DFT results

## 4H-SiC (P63mc), C on Si's site next to Mg on Si's site, 4H polytype, charge +1, spin 3/2, on the hexagonal site of Si and the quasi-cubic site of Si, about Cs symmetry
HSE06 results
remark: such values missed their lab check; not corrected for spin contamination; values under 150 MHz may be the supercell's
ZFS parameter D (spin-spin only): 551 MHz
magnitude of the spin-spin contribution to the fine-structure parameter E: 64 MHz